1. Ga2MgS2Se2 in P1, No. 1: PET-OMat-S (machine-learned potential) (remark: without LO-TO splitting) highest Γ-point phonon frequency 331 cm⁻¹